DFT results

* Zn₂MoO₄(Se₀.₂Te₀.₈O₃) (space group #4), random alloy: HSE06 hybrid DFT computed energy gap including spin-orbit interaction 4.89 eV, computed Eg bowing factor 0.39 eV
* BaZnO₂ (space group #63), (130) surface plane, Zn-terminated, with Ba beneath, from the bulk band edges: HSE06 hybrid DFT electron affinity χ 0.51 eV
* LaB₂O₄Cl (space group #2), (011) surface plane, O-terminated, with BO beneath: r2SCAN meta-GGA surface formation energy 0.52 J m-2
* eta-Cu₂In (space group #194), (11-23) surface plane, Cu-terminated, with CuIn beneath: r2SCAN meta-GGA work function Φ 4.28 eV
* CaGa₂Se₄ (space group #97), point defect V(Se): HSE06 hybrid DFT (remark: further charges may be stable) transition level ε(2+/0) measured from the VBM 1.06 eV, transition level ε(2+/0) measured down from the CBM 1.57 eV, transition level ε(0/2-) measured from the VBM 2.23 eV, transition level ε(0/2-) measured down from the CBM 0.40 eV
* Sc₂GeO₅ (space group #15), (110) surface plane, O-terminated, with 2 O beneath: r2SCAN meta-GGA vertical relaxation of surface oxygen (negative towards the centre of the slab) -0.22 Å
* Rb2Mn3O4 (space group C2/c), (110) surface, ending in Rb over O, from the bulk band edges: HSE06 hybrid DFT IP 2.39 eV
* Cu₂GaBS₄ (space group #82), (101) surface plane, Cu-terminated, with S beneath, from the bulk band edges: HSE06 hybrid DFT IP 5.87 eV